First-principles data

Q: What does DFT (r2SCAN) give for the (100) TaCoNi2 surface (I-4m2, no. 119) (5.4-Å-thick slab)?
A: The density of electronic states g(E) within roughly 0.2 eV on either side of the Fermi level is 1.228 states/eV per atom.

Q: What does DFT (r2SCAN) give for a neutral Ni vacancy (6-fold site) in NbNi5 (F-43m, no. 216) (simulation box of 24 atoms)?
A: The average outward relaxation of the first-neighbor shell around the defect is -0.105 Å and the maximum atomic displacement in the host lattice is 0.126 Å.

Q: What does DFT (r2SCAN) give for a neutral Ga vacancy in Sc3Rh4Ga (R-3m, no. 166) (simulation box of 32 atoms)?
A: The average outward relaxation of the first-neighbor shell around the defect is 0.048 Å and the maximum atomic displacement in the host lattice is 0.058 Å.

Q: What does DFT-PBEsol give for a S dopant on a P site in chromium phosphide (P-6m2, no. 187) (12.5% S doping)?
A: The density of electronic states g(E) within roughly 0.4 eV on either side of the Fermi level is 0.565 states/eV per atom.

Task: estimate the DFT (LDA) result for a film with its surfaces parallel to the (010) planes of LaNi2Zn5 (with a thickness of about 7 Å, orientation given in the ordered crystal's own axes).
Answer: theoretical band gap 0.00 eV

Q: What does DFT-PBEsol give for the (001) surface of SrPd4Si2 (P42/mnm) (7.5 Å film)?
A: The specific surface energy is 1.52 J m⁻².

Task: estimate the DFT-PBEsol result for the (10-10) Mg3La3PdAu2 surface (P-62m, no. 189) (6.7-Å-thick slab).
Answer: density of electronic states g(E) within roughly 0.2 eV on either side of the Fermi level 0.890 states/eV per atom

Task: estimate the DFT (r2SCAN) result for the (100) TaW5 surface (C2/m, no. 12) (9.5-Å-thick slab).
Answer: E_vac − E_F 4.15 eV

Task: estimate the r²SCAN-L result for Ba2CrNbO6 (Fm-3m, no. 225) (remark: not the ground state).
Answer: maximum local spin moment 2.684 Bohr magnetons

Q: What does MACE-MPA-0 (machine-learned potential) give for Zr3Pt2PdZn3 (P-62m, no. 189) (remark: without LO-TO splitting)?
A: The highest Γ-point phonon frequency is 186 cm⁻¹.

Q: What does DFT (r2SCAN) give for an As dopant on an O site (site 2 of 3) in Y4S3O4 (Amm2, no. 38) (sublattice concentration 1/12)?
A: The length of lattice vector a is 8.364 Å, the b is 3.794 Å, the lattice constant c is 12.20 Å, the average distance from the impurity site to the 4 nearest atoms is 2.646 Å and the relative change in volume per atom is 4.094 %.

Q: What does rev-vdW-DF2 give for Si substituting for Ga (next to 1 In and 3 Se) in In4Ga2TeSe5 (P3m1) (1 in 6) (remark: doubtful)?
A: The total spin magnetic moment of the cell is 0.500 Bohr magnetons and the maximum local spin moment is 0.054 Bohr magnetons.

Q: What does hybrid DFT (HSE06) give for a neutral Y vacancy in Y2Pt9Ag (P4/mmm, no. 123) (24-atom cell, chemical potentials of the pure elements) (remark: doubtful: it includes the strain energy of another functional's geometry)?
A: The defect formation enthalpy ΔH_f is 6.20 eV.

Q: What does DFT-PBEsol give for a Ge dopant on an Al site (next to 3 N) in Ga3Al3N4As2 (P3m1, no. 156) (sublattice concentration 1/9)?
A: The density of electronic states g(E) within roughly 0.4 eV on either side of the Fermi level is 0.101 states/eV per atom.

Q: What does mBEEF give for neutral antisite Pt on the Au sublattice in Pt6AuIn (P4/mmm, no. 123) (32-atom cell, chemical potentials of the pure elements) (remark: doubtful: it includes the strain energy of another functional's geometry)?
A: The defect formation enthalpy ΔH_f is -0.19 eV.

Q: What does PET-OMat-S (machine-learned potential) give for Fe3Pb2Ge (P-6m2, no. 187)?
A: The B_0 is 69 GPa.

Task: estimate the hybrid DFT (HSE06) result for Ba2Ga2O5 (C2/m, no. 12).
Answer: density 6.077 g/cm³, average nearest-neighbor distance 2.039 Å, length of lattice vector a 10.83 Å, b 4.044 Å, lattice constant c 6.336 Å and interaxial angle β in the conventional cell 103.2 °

Q: What does PBEsol+SOC give for the (100) PrCu2Ge2 surface (I4/mmm, no. 139) (4.1-Å-thick slab)?
A: The magnetic moment per atom is 0.44 μB/atom.

Q: What does DFT-PBEsol give for V11Ir (Immm, no. 71)?
A: The average volume per atom is 12.9 A^3/atom.

Task: estimate the DFT (LDA) result for stibnite Sb2S3 (Pnma).
Answer: theoretical minimum direct energy gap 0.986 eV
Experiment gives Sb2S3 (Pnma) a smallest direct gap of 1.72 eV (single crystal, direct, optical absorption).

Q: What does hybrid DFT (HSE06) give for the (10-10) MgSc2SnO6 surface (P-3m1, no. 164) (5.8-Å-thick slab)?
A: The CBM depth below vacuum is 3.47 eV.

Q: What does optB88-vdW give for Hf3TaRh2 (P4/mmm)?
A: The density of electronic states g(E) within roughly 0.2 eV on either side of the Fermi level is 0.663 states/eV per atom.

Task: estimate the PBEsol+DMFT result for NbW3 (Fm-3m).
Answer: theoretical band gap 0.00 eV

Task: estimate the DFT-PBEsol result for a Pd dopant on an Ag site (site 1 of 2) in Ag4Al5 (P-1, no. 2) (sublattice concentration 1/16).
Answer: energy of substitution -1.40 eV

Task: estimate the DFT-PBEsol result for neutral interstitial Mg in Mg5Y3 (Cmmm, no. 65) (supercell of 32 atoms, under yttrium-rich conditions).
Answer: defect formation enthalpy ΔH_f 1.70 eV

Q: What does DFT (r2SCAN) give for Au5Ga2Pb2 (C2/m, no. 12)?
A: The density is 13.29 g/cm³, the average nearest-neighbor distance is 2.681 Å, the length of lattice vector a is 13.49 Å, the b is 3.986 Å, the lattice constant c is 9.742 Å and the interaxial angle β in the conventional cell is 132.8 °.

Task: estimate the HSE12 result for TiRh2Sn (Immm, no. 71).
Answer: theoretical band gap 0.00 eV

Q: What does hybrid DFT (HSE06) give for a Sn dopant on a Ga site (site 2 of 6) in Ga3P2As (P3m1, no. 156) (sublattice concentration 1/24) (remark: doubtful: it includes the strain energy of another functional's geometry)?
A: The energy of substitution is 2.02 eV.

Task: estimate the hybrid DFT (HSE06) result for the (0001) lutetium oxide surface (R-3c, no. 167) (4.9-Å-thick slab).
Answer: specific surface energy 1.54 J m⁻²

Q: What does WC give for Cs2MgI4 (I4/mmm, no. 139)?
A: The average volume per atom is 44.8 A^3/atom.

Q: What does DFT-PBEsol give for a neutral Cu interstitial defect in SnGe2Si5 (P-42m, no. 111) (32-atom cell, chemical potentials of the pure elements)?
A: The defect formation enthalpy ΔH_f is 1.30 eV.

Task: estimate the DFT (r2SCAN) result for an In dopant on a Lu site in M'-type lutetium tantalate (sublattice concentration 1/4).
Answer: length of lattice vector a 4.979 Å, b 5.740 Å, lattice constant c 5.216 Å, average distance from the impurity site to the 8 nearest atoms 2.430 Å and relative change in volume per atom 3.759 %